Simulation summary

Compound; Symmetry; Case; Theory; Remark; Result
3C-carborundum; -; Zn dopant on a Si site, N↑ − N↓ equivalent to 1 μB at q = -1 and 0 μB at q = -2; DD-r2SCAN; such barriers missed their lab check, and real ones can be far lower; "electron capture barrier Eb (classical, CCD, initial charge state q = -1) 0.22 eV; Marcus barrier for electron capture in charge state -1 0.32 eV; Marcus activation energy for hole capture by the defect in charge state -2 0.77 eV"
zinc-blende ZnS(110), with one H2S for each top Zn, a third of them split into SH and H; -; "O atom (in HO2; bonded to H and O; donating an H bond to S) of reacted O3 (split into HO2 (with H from the slab, on S) and HOS (with SH from the slab, on Zn)), coverage 0.82 per nm²"; PBEsol ΔSCF on r2SCAN+rVV10 geometries; "its lab check passed, but had no case like this; the surface is metastable, as it has a lower form; other products may be lower; less sure, as electrons probably drifted into a level that the hole pulls down"; EB(O 1s) (adsorbate-free surface E_vac = 0, calibrated to one experimental line) 537.76 eV
single H atom on a pristine freestanding 1H-WS2 monolayer; -; -; r2SCAN+rVV10; "r2SCAN+rVV10 missed the one such barrier measured; bonds of the sheet break open"; "transition-state energy for permeation relative to the free atom 0.54 eV; permeation transition-state energy relative to ½ H2 2.87 eV"
monoclinic HfO2; P21/c; Zr on Hf's site next to a vacancy of O, charge +1, spin 1/2, on the O site with 3 Hf at a mean 2.08 Å, about C1 symmetry, nucleus: Zr with 6 O at 2.03 to 2.24 Å, part of the defect and with the most spin; DD-PBE0 on HSE06 geometries; "the isotropic part is numerically unsure by about 3 MHz; the isotropic part lacks core polarization"; ⁹¹Zr Fermi contact term A_iso -85.0 MHz
Ti-N bond-breaking reaction in wet etching of an oxidized titanium nitride surface (modeled as the cluster TiF3-NH2) by aqueous HF; -; plus 3 explicit H2O, etchant conc. 1 M, route beginning with attachment of the incoming group to the metal; ωB97M-V/SMD//B3LYP-D4; "this method missed its lab check; the change with temperature is unreliable; the metal has fewer neighbors than in many solids, so may react far more easily than its film; the metal may hold too few waters; ωB97M-V's barriers on metals are below measured ones"; "Δ‡G at 80 °C (greatest increase from the reactants or any preceding local minimum) 63.8 kJ/mol; per-bond log10 TST rate (rate in s⁻¹) for 1 M etchant at T = 80 °C 3.4"
ScF3(s); Pm-3m; etch reaction ScF3(s) + 2 CH3CN(g) → ScF3(CH3CN)2(g); r2SCAN+rVV10; -; energy change of the overall reaction per etched atom 1.79 eV
hydroxylated monoclinic ZrO2 (-111) facet with 4.5 μ-OH groups per nm²; -; "C atom (bonded to 3 H and Si; one of 3 alike) of intact adsorbed SiHMe3, surface concentration Γ = 0.75 nm⁻²"; PBEsol ΔSCF on r2SCAN+rVV10 geometries; its lab check passed, but had no case like this; EB(C 1s) (adsorbate-free surface E_vac = 0, calibrated to one experimental line) 289.36 eV
hexagonal germanium oxide; -; pair made of an O vacancy defect and an O vacancy defect, q = 0; r²SCAN; such values missed their lab check; "initial-state ΔBE(Ge 2p) vs. defect-free crystal (single atom at r = 3.0 Å from defect center) 0.15 eV; initial-state ΔBE(O 1s) vs. defect-free crystal (single atom at r = 3.0 Å from defect center) -0.21 eV; initial-state ΔBE(O 1s) vs. defect-free crystal (single atom at r = 3.1 Å from defect center) 0.10 eV; initial-state ΔBE(O 1s) vs. defect-free crystal (single atom at r = 3.2 Å from defect center) -0.03 eV; initial-state ΔBE(O 1s) vs. defect-free crystal (single atom at r = 3.5 Å from defect center) 0.07 eV; initial-state ΔBE(O 1s) vs. defect-free crystal (single atom at r = 3.6 Å from defect center) 0.03 eV"
Mn diffusion along the Ru(0001)/Ti-terminated TiN(111) coincidence interface; -; near-coincidence 16:13 cell, rotated through 13.9°, TiN layer under 0.3% and 0.3% in-plane strain; RPBE; "the same calculation in r2SCAN missed its lab check; an idealized interface"; "activation energy for diffusion along [2-1-10] (including any defect formation energy) 3.75 eV; activation energy for diffusion along [01-10] (including any defect formation energy) 3.75 eV; minimum activation energy over directions, referenced to bulk diffusion -0.88 eV; ΔQ + E_seg for the direction of lowest activation energy, with ΔQ = Qgb − Q_bulk -0.98 eV"
one bismuth atom on free-standing monolayer 1H-WS2 with oxygen in place of one sulfur of the upper face; -; at the energy maximum along the penetration reaction coordinate; r2SCAN+rVV10; -; "h above the central plane of the sheet -0.75 Å; QB(Bi) 0.82 e; Hirshfeld moment on Bi 0.11 μ_B; net magnetic moment (spin) 1 μ_B; nearest-neighbour Bi–O distance 2.25 Å; nearest-neighbour Bi–S distance 2.45 Å"
gaseous PMe2(NHMe); -; name: dimethyl(methylamino)phosphine; G0W0@ωB97X-D3(BJ)//ωB97X-D3(BJ); -; "ionization energy of occupied level 1, counted from the highest, degenerate levels grouped 8.7 eV; ionization energy of occupied level 2, counted from the highest, degenerate levels grouped 9.1 eV; ionization energy of occupied level 3, counted from the highest, degenerate levels grouped 11.9 eV; ionization energy of occupied level 4, counted from the highest, degenerate levels grouped 12.7 eV; ionization energy of occupied level 5, counted from the highest, degenerate levels grouped 13.9 eV; ionization energy of occupied level 6, counted from the highest, degenerate levels grouped 14.1 eV"
SiH2Cl2* → SiH2Cl* + Cl* on Si-terminated C54-TiSi2(111) with preadsorbed C6H6 at 1.7 nm⁻²; -; surface cell area 1.82 nm²; r2SCAN+rVV10//rev-vdW-DF2; "the same calculation in rev-vdW-DF2 missed its lab check on clean surfaces' barriers; the saddle has no imaginary mode on a rigid slab; the clean surface's value is doubtful; the clean surface's cell may differ in width"; transition-state destabilization relative to the clean surface, both energies referenced to the gas (positive = less stable) -0.07 eV